Relaxed structures from a DFT study of interstitial Fe in GaAs (F-43m)

They can include metastable forms and reference structures, such as a clean host or a free molecule. Learned potentials proposed many of the starting structures, and made any amorphous part.

A periodic cell (As128FeGa128, charge +2, net moment 4 μB), relaxed in HSE06:
257
Lattice="-11.3671 11.3671 11.3671 11.3671 -11.3671 11.3671 11.3671 11.3671 -11.3671" pbc="T T T"
Ga 11.364 11.367 -11.346
As 12.788 9.943 -9.941
Ga 11.364 8.524 -8.521
Ga 8.522 11.364 -8.517
As 7.11 7.109 -7.105
As 12.785 7.105 -7.104
As 9.947 9.946 -7.103
As 7.104 12.789 -7.103
Ga 5.705 5.692 -5.675
Ga 11.366 5.684 -5.683
Ga 17.028 5.686 -5.688
Ga 8.529 8.528 -5.681
Ga 14.205 8.526 -5.686
Ga 5.686 11.371 -5.681
As 7.114 4.264 -4.26
As 12.784 4.262 -4.263
As 4.274 7.116 -4.268
As 9.947 7.105 -4.263
As 15.625 7.107 -4.261
As 7.106 9.948 -4.264
As 4.263 12.789 -4.263
As 4.265 18.467 -4.261
Ga 5.705 2.849 -2.833
Ga 11.366 2.842 -2.841
Ga 17.028 2.836 -2.839
Ga 2.895 5.737 -2.788
Ga 8.533 5.687 -2.837
Ga 14.206 5.679 -2.845
Ga 5.693 8.535 -2.834
Ga 11.369 8.524 -2.846
Ga 2.845 11.375 -2.837
Ga 8.526 11.368 -2.847
Ga 5.682 14.211 -2.846
As 1.439 1.408 -1.398
As 7.11 1.42 -1.416
As 12.785 1.421 -1.42
As 18.457 1.433 -1.407
As 4.274 4.257 -1.409
As 9.947 4.262 -1.42
As 15.625 4.264 -1.418
As 1.415 7.116 -1.409
As 7.107 7.105 -1.419
As 12.785 7.099 -1.426
As 4.263 9.949 -1.419
As 9.943 9.943 -1.427
As 1.42 12.789 -1.42
As 7.101 12.785 -1.427
As 4.257 15.627 -1.426
As 1.422 18.467 -1.418
Ga 5.684 0.005 0.001
Ga 11.364 0.004 -0.001
Ga 17.037 -0.009 0.013
Ga 2.85 2.849 0.022
Ga 8.529 2.844 0.003
Ga 14.205 2.838 0.001
Ga 19.892 2.839 0.021
Ga 0.007 5.692 0.022
Ga 5.693 5.691 0.011
Ga 11.369 5.679 -0.001
Ga 17.051 5.679 0
Ga 2.849 8.535 0.01
Ga 8.528 8.525 0
Ga 14.218 8.508 -0.017
Ga 0.002 11.371 0.003
Ga 5.683 11.37 0
Ga 2.837 14.211 -0.001
Ga 5.666 17.06 -0.017
Ga 2.837 19.893 0
As 7.104 -1.418 1.421
As 12.788 -1.416 1.418
As 18.471 -1.421 1.424
As -1.421 1.421 1.432
As 4.267 1.42 1.427
As 9.947 1.422 1.422
As 15.626 1.423 1.424
As 1.422 4.264 1.431
As 7.106 4.261 1.423
As 12.787 4.26 1.421
As 18.468 4.263 1.426
As -1.422 7.109 1.427
As 4.263 7.105 1.424
As 9.943 7.098 1.418
As 15.63 7.1 1.42
As 1.419 9.948 1.423
As 7.101 9.943 1.418
As 12.772 9.925 1.4
As -1.42 12.789 1.422
As 4.256 12.785 1.418
As 9.93 12.772 1.401
As 1.418 15.629 1.421
As 7.083 15.614 1.4
As -1.419 18.468 1.424
As 4.258 18.472 1.42
Ga 5.67 -2.829 2.833
Ga 11.364 -2.821 2.842
Ga 17.051 -2.841 2.847
Ga 2.839 0.002 2.844
Ga 8.522 0.008 2.839
Ga 14.207 0.002 2.844
Ga 5.686 2.844 2.846
Ga 11.367 2.841 2.842
Ga 17.049 2.839 2.846
Ga -2.84 5.681 2.844
Ga 2.845 5.687 2.85
Ga 8.526 5.678 2.843
Ga 14.213 5.674 2.838
Ga 0.002 8.528 2.846
Ga 5.683 8.525 2.846
Ga 11.371 8.5 2.838
Ga -2.834 11.364 2.839
Ga 2.836 11.368 2.843
Ga 8.517 11.359 2.834
Ga -0.001 14.209 2.842
Ga 5.658 14.213 2.838
Ga -2.84 17.048 2.844
Ga 2.832 17.055 2.838
Ga 0.001 2.843 2.851
As 9.93 9.926 4.247
As 7.084 12.772 4.247
As 7.09 -4.249 4.276
As 12.806 -4.24 4.25
As 4.259 -1.418 4.265
As 9.946 -1.41 4.263
As 15.634 -1.415 4.262
As 1.421 1.421 4.265
As 7.104 1.422 4.264
As 12.788 1.423 4.263
As -1.421 4.263 4.265
As 4.263 4.262 4.264
As 9.945 4.259 4.262
As 15.63 4.26 4.263
As -4.26 7.101 4.265
As 1.42 7.105 4.264
As 7.101 7.098 4.261
As 12.789 7.092 4.262
As -1.42 9.946 4.264
As 4.256 9.943 4.261
As -4.253 12.788 4.263
As 1.417 12.787 4.262
As -1.419 15.63 4.263
As 4.25 15.631 4.262
Ga 11.371 -5.587 5.688
Ga 8.525 -2.821 5.681
Ga 14.217 -2.82 5.692
Ga 0 0 5.683
Ga 5.682 0.004 5.681
Ga 11.368 0.009 5.685
Ga -2.842 2.842 5.683
Ga 2.842 2.842 5.683
Ga 8.525 2.841 5.684
Ga 14.209 2.841 5.684
Ga 0 5.684 5.683
Ga 5.682 5.679 5.687
Ga 11.366 5.671 5.683
Ga 17.051 5.68 5.681
Ga -2.838 8.524 5.681
Ga 2.837 8.524 5.687
Ga 8.521 8.5 5.689
Ga 14.211 8.503 5.679
Ga 11.365 11.268 5.682
Ga -5.663 11.367 5.681
Ga -0.001 11.367 5.684
Ga 5.658 11.363 5.689
Ga -2.833 14.21 5.685
Ga 2.829 14.208 5.683
Ga 8.425 14.207 5.683
As 7.086 -7.088 7.121
As 12.806 -7.087 7.123
As 9.933 -4.24 7.123
As 1.42 -1.421 7.102
As 7.101 -1.416 7.105
As 12.79 -1.411 7.107
As -1.422 1.42 7.101
As 4.263 1.421 7.103
As 9.946 1.423 7.106
As -4.263 4.262 7.102
As 1.42 4.262 7.101
As 7.104 4.26 7.104
As 12.787 4.259 7.104
As -1.421 7.105 7.103
As 4.257 7.099 7.102
As 9.945 7.093 7.106
As -4.258 9.943 7.105
As 1.418 9.946 7.104
As 7.083 9.925 7.089
As -7.082 12.775 7.123
As -1.419 12.788 7.106
As 4.25 12.787 7.106
As 9.921 12.763 7.159
Ga 8.521 -5.674 8.535
Ga 5.684 -2.842 8.521
Ga 11.375 -2.82 8.534
Ga 2.846 -0.004 8.516
Ga 8.527 0.002 8.524
Ga -0.001 2.841 8.513
Ga 5.684 2.838 8.522
Ga 11.367 2.841 8.526
Ga -2.846 5.687 8.516
Ga 2.837 5.679 8.523
Ga 8.521 5.674 8.53
Ga 14.205 5.68 8.522
Ga -5.684 8.526 8.521
Ga -0.004 8.526 8.522
Ga 5.666 8.508 8.535
Ga 11.362 8.503 8.529
Ga -8.516 11.363 8.535
Ga -2.84 11.369 8.524
Ga 2.832 11.363 8.53
Ga 11.371 -8.521 8.622
Ga 8.432 11.274 8.606
As 4.263 -1.422 9.942
As 1.422 1.42 9.935
As 7.107 1.423 9.943
As -1.422 4.264 9.935
As 4.265 4.264 9.942
As 9.946 4.26 9.947
As -4.264 7.105 9.942
As 1.422 7.107 9.942
As 7.103 7.1 9.947
As -1.419 9.949 9.943
As 4.258 9.945 9.947
As 9.933 -7.086 9.97
As 7.101 -4.259 9.95
As 9.945 -1.415 9.951
As -7.101 9.943 9.95
As 9.958 9.932 9.96
Ga 0.004 -0.004 11.342
Ga -2.846 2.846 11.342
Ga 2.844 2.836 11.345
Ga -0.006 5.686 11.345
Ga 8.53 -2.841 11.368
Ga 5.696 -0.009 11.355
Ga 8.529 2.839 11.367
Ga 5.683 5.679 11.368
Ga 11.364 5.68 11.368
Ga -2.851 8.538 11.355
Ga 2.837 8.525 11.368
Ga 8.516 8.512 11.38
As 7.107 -1.421 12.788
As 4.276 1.433 12.774
As 1.437 4.279 12.77
As 7.109 4.263 12.785
As -1.409 7.118 12.774
As 4.266 7.108 12.785
Ga 2.922 -0.093 14.117
Ga -0.002 2.84 14.11
Ga -2.935 5.765 14.116
Ga 5.696 -2.855 14.2
Ga 5.704 2.839 14.209
Ga 2.851 5.693 14.205
As 4.276 -1.435 15.643
As 1.475 1.396 15.605
As -1.446 4.317 15.605
As 4.285 4.281 15.617
Fe -0.075 2.768 16.976
Ga 2.938 2.846 17.055
As 1.437 -1.439 18.488

A periodic cell (As128FeGa128, charge +1, net moment 3 μB), relaxed in HSE06:
257
Lattice="-11.3671 11.3671 11.3671 11.3671 -11.3671 11.3671 11.3671 11.3671 -11.3671" pbc="T T T"
As 9.945 12.759 -9.946
Ga 8.507 11.354 -8.507
As 12.787 7.102 -7.104
As 9.946 9.941 -7.104
As 7.094 12.779 -7.095
Ga 11.364 5.683 -5.684
Ga 8.523 8.52 -5.681
Ga 14.205 8.524 -5.686
Ga 5.672 11.356 -5.672
Ga 11.356 11.354 -5.67
Ga 8.507 14.191 -5.67
Ga 5.669 17.04 -5.67
As 7.104 4.261 -4.262
As 12.785 4.262 -4.263
As 4.276 7.109 -4.277
As 9.945 7.103 -4.262
As 15.626 7.105 -4.265
As 7.106 9.945 -4.261
As 12.789 9.943 -4.259
As 4.26 12.791 -4.261
As 4.258 18.473 -4.259
Ga 2.873 5.668 -2.874
Ga 11.365 2.842 -2.842
Ga 8.524 5.681 -2.841
Ga 14.202 5.687 -2.845
Ga 5.688 8.524 -2.84
Ga 11.363 8.524 -2.84
Ga 2.839 11.372 -2.84
Ga 8.523 11.365 -2.836
Ga 5.681 14.207 -2.836
Ga 2.84 17.047 -2.84
As 1.496 7.18 -1.496
As 7.105 1.422 -1.42
As 12.785 1.421 -1.42
As 4.263 4.261 -1.417
As 9.945 4.262 -1.421
As 15.622 4.264 -1.422
As 7.105 7.103 -1.419
As 12.784 7.105 -1.421
As 9.945 9.946 -1.419
As 4.276 9.961 -1.425
As 1.419 12.79 -1.419
As 7.108 12.793 -1.419
As 4.261 15.629 -1.419
As 1.421 18.469 -1.421
Ga 0.114 5.798 -0.114
Ga 11.365 0 0.002
Ga 2.835 2.833 -0.009
Ga 8.526 2.842 0
Ga 14.201 2.843 0
Ga 19.822 2.772 -0.036
Ga 5.687 5.683 0.001
Ga 11.364 5.685 -0.001
Ga 8.524 8.525 0.003
Ga 14.202 8.529 -0.003
Ga 2.873 8.558 0.016
Ga -0.001 11.371 0.001
Ga 5.692 11.376 0.004
Ga 2.841 14.209 0.003
Ga 0.001 17.048 -0.001
Ga 2.845 19.886 -0.003
As 7.102 -1.419 1.42
As 12.785 -1.422 1.422
As 4.262 1.426 1.418
As 9.945 1.421 1.422
As 15.623 1.421 1.421
Fe -1.401 4.283 1.4
As 1.401 4.278 1.406
As 7.105 4.263 1.421
As 12.784 4.264 1.419
As 18.441 4.263 1.421
As -1.406 7.085 1.406
As 4.263 7.101 1.423
As 9.945 7.105 1.422
As 15.622 7.106 1.42
As 1.417 9.947 1.423
As 7.104 9.946 1.422
As -1.421 12.789 1.421
As 4.262 12.788 1.422
As 1.421 15.63 1.422
As -1.42 18.469 1.42
As 1.422 21.306 1.42
Ga 11.364 -2.842 2.842
Ga 2.859 -0.016 2.827
Ga 8.524 0 2.841
Ga 14.203 -0.002 2.844
Ga 5.686 2.843 2.841
Ga 11.363 2.844 2.84
Ga 8.526 5.683 2.842
Ga 14.201 5.683 2.841
Ga 5.685 8.526 2.845
Ga 11.365 8.526 2.842
Ga -2.841 11.371 2.841
Ga 2.842 11.37 2.845
Ga 8.526 11.367 2.843
Ga -0.001 14.21 2.842
Ga 5.683 14.21 2.843
Ga -2.84 17.048 2.84
Ga 2.842 17.05 2.842
Ga -0.001 19.886 2.841
Ga 0.035 2.772 2.912
Ga 17.037 2.824 2.86
Ga -2.912 5.719 2.912
Ga 2.835 5.693 2.851
Ga 0.009 8.519 2.851
As 7.105 -4.263 4.261
As 4.267 -1.426 4.264
As 9.944 -1.421 4.263
As 15.627 -1.422 4.26
As 1.46 1.389 4.295
As 7.104 1.422 4.262
As 12.786 1.426 4.258
As -1.422 4.263 4.292
As 4.262 4.266 4.258
As 9.945 4.262 4.263
As 15.624 4.263 4.263
As -4.295 7.144 4.295
As 1.427 7.112 4.273
As 7.105 7.104 4.262
As 12.785 7.104 4.263
As -1.419 9.946 4.258
As 4.264 9.948 4.263
As 9.946 9.948 4.264
As -4.262 12.788 4.262
As 1.42 12.79 4.262
As 7.105 12.789 4.263
As -1.422 15.629 4.263
As 4.263 15.631 4.264
As -4.259 18.47 4.258
Ga 5.683 -5.68 5.682
Ga 8.521 -2.841 5.681
Ga 14.206 -2.843 5.679
Ga 5.684 0.003 5.681
Ga 11.363 0.009 5.675
Ga 8.524 2.843 5.684
Ga 14.203 2.84 5.686
Ga 2.859 2.857 5.7
Ga 0.016 5.701 5.699
Ga 5.684 5.687 5.683
Ga 11.365 5.682 5.683
Ga -2.828 8.543 5.7
Ga 2.851 8.535 5.694
Ga 8.527 8.523 5.681
Ga 14.207 8.523 5.681
Ga -5.682 11.369 5.681
Ga 0.003 11.369 5.683
Ga 5.685 11.37 5.682
Ga -2.842 14.208 5.684
Ga 2.839 14.212 5.681
Ga -5.676 17.047 5.675
As 7.109 -7.101 7.105
As 9.943 -4.266 7.104
As 7.103 -1.419 7.103
As 12.792 -1.406 7.09
As -1.421 1.421 7.11
As 4.267 1.42 7.109
As 9.944 1.421 7.105
As -4.264 4.263 7.11
As 1.422 4.264 7.112
As 7.102 4.264 7.103
As 12.785 4.262 7.105
As -1.421 7.106 7.112
As 4.264 7.104 7.107
As 9.945 7.103 7.104
As 1.42 9.949 7.107
As 7.103 9.941 7.1
As 12.787 9.944 7.102
As -4.265 9.951 7.109
As -7.103 12.788 7.103
As -1.421 12.787 7.103
As 4.257 12.787 7.1
Ga 8.515 -5.674 8.532
Ga 5.672 -2.832 8.516
Ga 11.351 -2.809 8.493
Ga 2.838 0.003 8.527
Ga 8.521 0.002 8.525
Ga -0.001 2.843 8.532
Ga 5.685 2.845 8.528
Ga 11.364 2.842 8.526
Ga -2.842 5.683 8.532
Ga 2.845 5.687 8.532
Ga 8.525 5.683 8.525
Ga -5.681 8.523 8.527
Ga 0.003 8.529 8.532
Ga 5.686 8.524 8.528
Ga 11.37 8.519 8.522
Ga -8.516 11.357 8.516
Ga -2.84 11.37 8.528
Ga 2.84 11.37 8.528
Ga 8.539 11.351 8.508
Ga -5.682 14.206 8.525
Ga 5.666 14.224 8.508
As 7.093 -4.255 9.939
As 4.259 -1.418 9.946
As 1.419 1.421 9.949
As 7.105 1.423 9.947
As -1.42 4.264 9.95
As 4.263 4.262 9.948
As 9.945 4.263 9.946
As -4.263 7.104 9.949
As 1.421 7.105 9.949
As 7.104 7.102 9.947
As -7.103 9.944 9.947
As -1.422 9.947 9.948
As 4.258 9.943 9.945
As 9.947 9.939 9.945
As -9.94 12.778 9.939
As 7.072 12.756 9.907
As 9.961 -7.089 9.966
As 9.943 -1.42 9.95
Ga 5.667 -5.666 11.35
Ga 8.515 -2.848 11.358
Ga -0.003 0 11.368
Ga 5.683 0.002 11.363
Ga -2.84 2.844 11.37
Ga 2.842 2.842 11.368
Ga 8.525 2.843 11.368
Ga -5.684 5.682 11.368
Ga 0.001 5.685 11.37
Ga 5.683 5.683 11.369
Ga -2.842 8.526 11.368
Ga 2.84 8.524 11.371
Ga 8.526 8.519 11.368
Ga -11.351 11.352 11.35
Ga -5.683 11.368 11.363
Ga 5.669 11.354 11.378
As 1.418 -1.42 12.789
As 7.109 -1.421 12.785
As -1.422 1.421 12.789
As 4.263 1.42 12.787
As -4.263 4.262 12.789
As 1.421 4.262 12.788
As 7.104 4.262 12.789
As -7.104 7.103 12.789
As -1.422 7.105 12.788
As 4.261 7.103 12.789
As 7.103 9.941 12.788
Ga 5.666 -2.824 14.194
Ga 2.839 0.003 14.206
Ga -0.001 2.842 14.208
Ga 5.683 2.841 14.208
Ga -2.842 5.683 14.208
Ga 2.841 5.681 14.209
Ga -5.682 8.523 14.206
Ga 5.681 8.52 14.211
As 4.257 -1.416 15.631
As 1.42 1.422 15.628
As -1.421 4.263 15.629
As 4.262 4.261 15.63
As 1.419 7.103 15.629
Ga 0.003 0.001 17.049
Ga -2.841 2.843 17.047
Ga 2.842 2.839 17.049
Ga -0.001 5.683 17.047
As -1.419 1.426 18.472
As 1.417 4.261 18.471
Ga 0.009 2.833 19.899

A periodic cell (As128FeGa128, charge +2, net moment 4 μB), relaxed in DD-r2SCAN (8.6% exact exchange):
257
Lattice="-11.3152 11.3152 11.3152 11.3152 -11.3152 11.3152 11.3152 11.3152 -11.3152" pbc="T T T"
Ga 11.311 11.315 -11.294
As 12.729 9.898 -9.896
Ga 11.311 8.486 -8.482
Ga 8.483 11.313 -8.478
As 7.077 7.076 -7.073
As 12.726 7.072 -7.071
As 9.901 9.901 -7.07
As 7.071 12.731 -7.07
Ga 11.313 5.658 -5.657
Ga 8.489 8.489 -5.655
Ga 14.139 8.487 -5.66
Ga 5.659 11.319 -5.655
Ga 5.677 5.667 -5.649
As 7.08 4.245 -4.241
As 12.725 4.243 -4.243
As 4.251 7.081 -4.247
As 9.901 7.073 -4.243
As 15.553 7.074 -4.242
As 7.072 9.902 -4.245
As 4.243 12.731 -4.243
As 9.899 12.729 -4.247
As 4.244 18.383 -4.242
Ga 5.678 2.837 -2.819
Ga 11.313 2.829 -2.827
Ga 2.872 5.702 -2.783
Ga 8.492 5.661 -2.825
Ga 14.14 5.653 -2.832
Ga 5.665 8.495 -2.821
Ga 11.317 8.485 -2.833
Ga 2.831 11.322 -2.825
Ga 8.486 11.316 -2.834
Ga 5.655 14.147 -2.833
As 1.433 1.402 -1.391
As 7.077 1.413 -1.41
As 12.726 1.415 -1.414
As 18.374 1.426 -1.402
As 4.252 4.238 -1.404
As 9.901 4.243 -1.413
As 15.553 4.244 -1.412
As 1.408 7.082 -1.404
As 7.074 7.073 -1.413
As 12.726 7.067 -1.419
As 4.243 9.903 -1.413
As 9.897 9.897 -1.42
As 1.413 12.731 -1.413
As 7.067 12.727 -1.42
As 4.237 15.556 -1.419
As 1.414 18.383 -1.412
Ga 5.657 0.005 0.001
Ga 11.311 0.004 0
Ga 16.959 -0.009 0.012
Ga 2.838 2.837 0.022
Ga 8.489 2.831 0.003
Ga 14.139 2.826 0.001
Ga 19.8 2.826 0.021
Ga 0.007 5.668 0.022
Ga 5.665 5.665 0.009
Ga 11.317 5.653 -0.001
Ga 16.973 5.653 0
Ga 2.835 8.495 0.009
Ga 8.488 8.485 -0.001
Ga 14.152 8.469 -0.017
Ga 0.001 11.319 0.003
Ga 5.655 11.318 -0.001
Ga 2.823 14.147 -0.001
Ga 5.639 16.982 -0.017
Ga 2.823 19.803 0
As 7.071 -1.411 1.415
As 12.729 -1.41 1.412
As 18.386 -1.415 1.418
As -1.416 1.414 1.425
As 4.247 1.413 1.421
As 9.901 1.416 1.415
As 15.555 1.416 1.417
As 1.415 4.245 1.424
As 7.072 4.241 1.416
As 12.728 4.241 1.414
As 18.383 4.244 1.419
As -1.417 7.076 1.421
As 4.243 7.073 1.418
As 9.897 7.066 1.411
As 15.558 7.068 1.414
As 1.411 9.902 1.416
As 7.067 9.897 1.411
As 12.712 9.88 1.394
As -1.414 12.731 1.415
As 4.236 12.727 1.411
As 9.883 12.713 1.395
As 7.05 15.542 1.394
As 1.411 15.558 1.414
As -1.414 18.385 1.417
As 4.238 18.388 1.414
Ga 5.644 -2.817 2.82
Ga 11.311 -2.808 2.829
Ga 16.972 -2.828 2.834
Ga 2.826 0.002 2.831
Ga 8.483 0.008 2.827
Ga 14.141 0.002 2.831
Ga 0 2.83 2.838
Ga 5.659 2.831 2.834
Ga 11.315 2.828 2.829
Ga 16.971 2.826 2.833
Ga 14.147 5.648 2.825
Ga -2.828 5.656 2.831
Ga 2.831 5.661 2.837
Ga 8.486 5.652 2.83
Ga 0.001 8.489 2.834
Ga 5.655 8.485 2.832
Ga 11.318 8.461 2.825
Ga -2.822 11.313 2.827
Ga 2.822 11.316 2.83
Ga 8.476 11.306 2.82
Ga -0.002 14.145 2.829
Ga 5.631 14.148 2.825
Ga -2.828 16.971 2.831
Ga 2.818 16.977 2.825
As 12.748 -4.22 4.231
As 4.239 -1.412 4.246
As 9.9 -1.404 4.243
As 15.562 -1.408 4.242
As 1.414 1.414 4.246
As 7.071 1.416 4.245
As 12.729 1.416 4.244
As -1.416 4.244 4.246
As 4.243 4.243 4.245
As 9.899 4.239 4.243
As 15.557 4.241 4.244
As -4.242 7.069 4.246
As 1.413 7.073 4.245
As 7.067 7.066 4.241
As 12.729 7.061 4.243
As -1.414 9.901 4.245
As 4.236 9.897 4.241
As 9.883 9.881 4.228
As -4.234 12.729 4.244
As 1.409 12.729 4.243
As 7.051 12.713 4.228
As -1.414 15.559 4.244
As 4.231 15.559 4.243
As 7.058 -4.231 4.256
Ga 11.32 -5.561 5.664
Ga 8.485 -2.808 5.655
Ga 14.153 -2.808 5.666
Ga 0 0 5.657
Ga 5.656 0.004 5.655
Ga 11.316 0.009 5.66
Ga -2.83 2.83 5.657
Ga 2.828 2.829 5.657
Ga 8.485 2.828 5.659
Ga 14.144 2.828 5.658
Ga 11.313 5.646 5.657
Ga -0.001 5.658 5.657
Ga 5.655 5.653 5.661
Ga 16.972 5.654 5.655
Ga -2.826 8.486 5.655
Ga 2.823 8.485 5.661
Ga 8.481 8.461 5.662
Ga 14.145 8.465 5.653
Ga 11.311 11.22 5.654
Ga -5.638 11.315 5.655
Ga -0.002 11.315 5.659
Ga 5.631 11.311 5.662
Ga -2.821 14.146 5.66
Ga 2.816 14.143 5.657
Ga 8.39 14.14 5.654
Ga 5.635 16.975 5.653
As 7.056 -7.057 7.087
As 12.739 -7.062 7.083
As 9.888 -4.22 7.091
As 1.413 -1.415 7.07
As 7.068 -1.41 7.073
As 12.73 -1.405 7.074
As 4.242 1.415 7.07
As 9.9 1.416 7.073
As -4.245 4.243 7.07
As 1.413 4.243 7.069
As 7.07 4.241 7.072
As 12.728 4.239 7.072
As -1.415 7.072 7.07
As 4.237 7.066 7.07
As 9.899 7.061 7.073
As -4.24 9.898 7.073
As 1.411 9.9 7.072
As 7.05 9.88 7.057
As -7.05 12.718 7.091
As -1.414 12.73 7.073
As 4.231 12.729 7.073
As 9.879 12.709 7.13
Ga 8.482 -5.648 8.496
Ga 5.657 -2.829 8.483
Ga 11.322 -2.808 8.497
Ga 2.831 -0.004 8.477
Ga 8.487 0.002 8.485
Ga -0.002 2.828 8.475
Ga 5.657 2.826 8.483
Ga 11.314 2.828 8.488
Ga 8.481 5.648 8.491
Ga -2.834 5.661 8.477
Ga 2.823 5.653 8.484
Ga 14.139 5.655 8.483
Ga -5.659 8.487 8.483
Ga -0.004 8.487 8.483
Ga 5.639 8.469 8.496
Ga 11.309 8.465 8.489
Ga -8.478 11.312 8.497
Ga -2.828 11.317 8.485
Ga 2.818 11.311 8.491
Ga 5.635 14.139 8.489
Ga 11.32 -8.481 8.583
Ga 8.395 11.225 8.563
As 9.888 -7.053 9.925
As 7.068 -4.24 9.905
As 4.243 -1.415 9.897
As 9.898 -1.408 9.906
As 1.414 1.414 9.89
As 7.073 1.416 9.899
As -1.416 4.244 9.89
As 4.244 4.244 9.897
As 9.9 4.241 9.901
As -4.245 7.073 9.897
As 1.414 7.074 9.897
As 7.07 7.068 9.902
As -7.07 9.898 9.905
As -1.414 9.903 9.899
As 4.238 9.9 9.902
As 9.912 9.888 9.914
Ga 8.49 -2.828 11.316
Ga 0.003 -0.004 11.29
Ga 5.668 -0.009 11.303
Ga -2.834 2.833 11.29
Ga 2.83 2.823 11.294
Ga 8.489 2.826 11.315
Ga -0.007 5.66 11.294
Ga 5.656 5.653 11.317
Ga 11.311 5.654 11.316
Ga -2.839 8.498 11.303
Ga 2.823 8.486 11.317
Ga 8.476 8.474 11.328
As 7.074 -1.415 12.73
As 4.254 1.426 12.717
As 7.075 4.244 12.727
As 1.428 4.258 12.715
As -1.404 7.084 12.717
As 4.246 7.076 12.727
Ga -0.005 2.825 14.049
Ga 5.668 -2.841 14.135
Ga 2.904 -0.09 14.054
Ga 5.677 2.826 14.144
Ga -2.92 5.734 14.054
Ga 2.837 5.667 14.141
As 1.47 1.394 15.538
As -1.436 4.3 15.538
As 4.265 4.262 15.547
As 4.254 -1.427 15.571
Fe -0.093 2.737 16.882
Ga 2.924 2.835 16.979
As 1.428 -1.43 18.402
